Simulation summary

MVS predicts that Ba2HFBr2 (P-4m2) has a hole mass (harmonic mean over directions) of 1.991 m_e.
r2SCAN+D3(BJ)-ATM gives C20H14N2 (P-1) (at a pressure of 1 GPa) a hole mass (harmonic mean over directions) of 2.761 m_e.
rev-vdW-DF2 predicts that CsLuCl2Br2 (R3m) (at a pressure of 1.5 GPa) (remark: doubtful) has a hole mass (harmonic mean over directions) of 1.354 m_e.
MVS gives CuGa2AsS2 (I-4m2) a hole mass (harmonic mean over directions) of 0.452 m_e.